CuFeBr2I2 (P1) was studied in DFT (r2SCAN), where its formation energy equals -0.62 eV per atom.